DFT results

- MoPt2-type VPt2, under biaxial strain of -2.25% in the (010) plane, other dimensions fixed: r²SCAN (remark: without LO-TO splitting) highest zone-center phonon frequency 255 cm-1